{"formula": "N substituting for O near the a-Al2O3/a-InGaZn4O7 interface", "case": "z = 5.2 Å into a-Al2O3 (z = 0 at interface 1), bonding neighbors: 3 Al", "xc": "r2SCAN meta-GGA", "remark": "one site in one model; shallow levels aren't counted", "preferred charge state for a Fermi level at the valence band top of amorphous InGaZn4O7 [e]": 1, "q(E_F = E_CBM), a-InGaZn4O7 [e]": -1}
{"formula": "p(2×2) buckled-dimer reconstruction of clean Ge(100)", "case": "band of the Mo-O stretch of O bonded to Mo (one mode per cell) at the reacting site after the step MoO2Cl2 → MoO2Cl* + Cl*, cell area 1.3 nm²", "xc": "r²SCAN+rVV10", "remark": "not checked against measurements; the product may have lower forms", "out-of-plane IR intensity per cell [km/mol]": 0.6}
{"formula": "diamond cubic Si", "sg": "Fd-3m", "case": "Au on Si's site next to Bi on Si's site, net spin 3 μB at charge +1 and 2 μB at charge 0, in a metastable form at charge 0", "xc": "HISS", "remark": "the spin is unsure; such values missed their lab check", "PL band width W(0 K) for electron capture by the +1 state [eV]": 0.11, "luminescence band width at 0 K for capture of a hole by the defect with charge 0 [eV]": 0.11}
{"formula": "reaction Si2Cl6* → 2 SiCl3* on Ni/Si-terminated NiSi(010) (axes b < a < c)", "xc": "RPBE//rev-vdW-DF2", "remark": "a lower path, on which other bonds change too, may exist; DFT didn't follow the whole path", "E_TS − E(gas-phase reactant) [eV]": 1.37}
{"formula": "originally bare monoclinic ZrO2(-111) on which O has been replaced by 2 Cl at 3.0 per nm²", "case": "recoil ejection of ZrCl from the surface, ZrCl with its bridging ligands kicked collectively along the outward normal, 4 Zr–O + 1 Zr–Cl + 1 Cl–Zr bonds to the surface, Zr depth 2.35 Å below the top atom, cell area 1.33 nm², 0 K", "xc": "r²SCAN molecular dynamics", "remark": "not checked against measurements", "estimated outward translational kinetic energy of emitted ZrClO2 far from the surface, given a recoil of 21.91 eV [eV]": 0.23, "estimated outward translational kinetic energy of emitted ZrClO2 far from the surface, given a recoil of 23.31 eV [eV]": 1.94, "estimated outward translational kinetic energy of emitted ZrClO2 far from the surface, given a recoil of 26.58 eV [eV]": 4.88}
{"formula": "Mo3Si", "sg": "Pm-3n", "case": "Cr3Si-type structure, in shear on (001) along [010], other stresses relaxed", "xc": "r2SCAN meta-GGA", "remark": "past the first instability in r2SCAN", "shear force per unit deformed area at 31.5% shear strain [GPa]": 23.8, "shear force per unit deformed area at 35% shear strain [GPa]": 24.1, "shear force per unit deformed area at 38.5% shear strain [GPa]": 23.8, "shear force per unit deformed area at 42% shear strain [GPa]": 22.8}
{"formula": "α-cristobalite SiO2(101) surface with 4.9 single silanol groups per nm²", "case": "band of the O-H stretch of OH bonded to Si (one mode per cell) at the reacting site before the step Mg-O-H* + HfCl4 → Mg-O-HfCl3* + HCl (earlier: MgCp2 binds at O-H and loses Cp as CpH, then H2O replaces the grafted group's Cp with OH, releasing CpH), cell area 1.6 nm²", "xc": "r²SCAN+rVV10", "remark": "other bonds also changed, which the equation doesn't show", "d_avg of the bonds involved in the stretching mode [Å]": 0.964, "Cartesian interatomic force constant along the bond [eV/Å²]": 48.9}
{"formula": "In2O3 with an amorphous structure", "case": "In atom (bonded to 6 O; 3.84 Å from the defect) at interstitial H (charge -1; as a hydroxyl; nearest metals In at 2.6 Å, In at 2.7 Å, In at 2.8 Å, In at 3.5 Å and In at 3.6 Å)", "xc": "r2SCAN meta-GGA", "remark": "not checked against measurements; a learned potential made the glass; the structure isn't a minimum in HSE06; it may ionize in a larger cell; metals trap two of the electrons, and in HSE06 such forms are almost never as stable as charge +1; includes a lasting rearrangement of the glass; without the cell's charged background, about 0.2 eV higher per unit of positive charge; with the core hole its sign may differ", "initial-state In 1s core-level binding energy shift relative to the In average in the defect-free film [eV]": -0.49, "initial-state In 1s core-level shift (CLS) from the same atom's binding energy in the pristine structure [eV]": 0.07}
{"formula": "reactant complex of the gas-phase protolysis MoCp2Cl2 + CH3OH → Mo(CH3O)Cp2Cl + HCl", "case": "multiplicity: singlet", "xc": "r²SCAN-D4//ωB97X-D3(BJ)", "remark": "not checked against measurements", "enthalpy change from the free reactants at 298 K [kJ mol⁻¹]": -40.1}
{"formula": "amorphous Ta2O5 with 4.7 OH/nm²", "case": "reaction O-H* + O-TiCl3* → (O)2TiCl2* + HCl (later ligand exchange; following O-H* + TiCl4 → O-TiCl3* + HCl; the grafted Ti is bonded to two O and one OH of the surface), 1.27 nm² surface cell", "xc": "transition-state theory on HSE06-D3(BJ)//r²SCAN+rVV10", "remark": "r2SCAN+rVV10 missed its lab check on barriers; may be largely strain; one patch of a glass that a learned potential made", "base-10 logarithm of the barrier-crossing rate constant in s⁻¹ at 100 °C": 2.9, "base-10 logarithm of the barrier-crossing rate constant in s⁻¹ at 200 °C": 5.0, "base-10 logarithm of the barrier-crossing rate constant in s⁻¹ at 300 °C": 6.3, "base-10 logarithm of the barrier-crossing rate constant in s⁻¹ at 400 °C": 7.2}
{"formula": "wurtzite GaN", "sg": "P63mc", "case": "defect pair of an In atom occupying a Ga lattice site and a N self-interstitial (In_{Ga}–N_{i}), total magnetic moment 1 μB for q = +2 and 2 μB for q = +1", "xc": "DD-r²SCAN", "remark": "the pair isn't bound at some charges; such barriers missed their lab check, and real ones can be far lower", "non-radiative electron-capture barrier by Marcus theory, starting from charge state +2 [eV]": 1.37, "height of the crossing point above the initial-state minimum in the configuration coordinate diagram, hole capture at q = +1 [eV]": 0.03, "nonradiative hole capture barrier in the Marcus approximation, charge state +1 before capture [eV]": 0.04}
{"formula": "AlH3(N(CH3)3)(a) → AlH2(N(CH3)3)(a) + H(a) over Ru (0001) at a F precoverage of 11.8 per nm²", "case": "surface cell area 1.02 nm²", "xc": "harmonic transition-state theory on rev-vdW-DF2", "remark": "this method missed its lab check on clean surfaces' barriers; an adsorbed state may be short-lived; it may split as it lands; the saddle has no imaginary mode on a rigid slab; the saddle is mainly another motion than the bond's breaking; may be too fast, as any rise to the separated fragments isn't counted", "decadic logarithm of the forward rate coefficient in s⁻¹ at 200 °C": 12.2, "decadic logarithm of the forward rate coefficient in s⁻¹ at 300 °C": 12.2, "decadic logarithm of the forward rate coefficient in s⁻¹ at 400 °C": 12.2}
{"formula": "amorphous ZnSnO3", "case": "reaction Sn-O + NH3 → Sn-NH2 + H-O of one molecule with one Sn-O bond, at one 2.04 Å bond picked as typical, with the attacked Sn bonded to 6 O, and the leaving O to 2 Sn and 1 Zn at angles of 127° and 128° to the bond", "xc": "transition-state theory on r²SCAN+rVV10", "remark": "not checked against measurements; a learned potential made the glass; other bonds change too; the search is unsure in glasses with a metal; includes the molecule's move from another atom, where it may react more easily; rough, as the saddle's unstable mode wasn't resolved; a higher saddle may lie on the way; no tunnelling or back reaction", "log₁₀ of the elementary-step rate constant in s⁻¹ once the molecule has reached the bond, at 400 °C": 4.3, "log₁₀ of the elementary-step rate constant in s⁻¹ once the molecule has reached the bond, at 900 °C": 7.9}
{"formula": "zinc-blende GaAs", "case": "defect pair of Ga on the As site and a S atom occupying an As lattice site (GaAs–SAs), charge +1, spin 1, about Cs symmetry, nucleus: As with 4 Ga at 2.45 to 2.47 Å, 4.01 Å from the atom with the most spin, mean of 2 alike", "xc": "DD-PBE0 on HSE06 geometries", "remark": "the ground state is unsure; the isotropic part lacks core polarization", "⁷⁵As isotropic hyperfine coupling constant a_iso [MHz]": 12.5, "b(⁷⁵As) (anisotropic hf term, A∥ = a + 2b) [MHz]": 11.5}
{"formula": "the aqueous oxidation of the Ge-Si bond of GeH(SiH3)2-SiH3 (a cluster model of SiGe) by H2O2 with HF", "case": "3 further explicit waters, etchant at 1 mol/L, its parts already together, multistep oxidation", "xc": "LC-ωPBE-D3(BJ)/SMD//B3LYP-D4", "remark": "this method missed its lab check; the change with temperature is unreliable; ωB97M-V's barriers for Ge and SiGe are far above those from measured etch rates", "log10 k (Eyring, per bond, k in s⁻¹, 80 °C, 1 M preassociated etchant)": -9.9}
{"formula": "monoclinic HfO2", "sg": "P21/c", "case": "Al on Hf's site next to Y on Hf's site, charge -1, spin 1/2, about C1 symmetry, nucleus: Hf with 7 O at 2.03 to 2.28 Å, 3.71 Å from the atom with the most spin", "xc": "r²SCAN on HSE06 geometries", "remark": "this charge is never the stable one; the isotropic part lacks core polarization", "¹⁷⁷Hf isotropic hyperfine parameter a_iso [MHz]": -6.31, "axial part (A∥ − A_iso)/2 of the ¹⁷⁷Hf hyperfine tensor [MHz]": 0.95}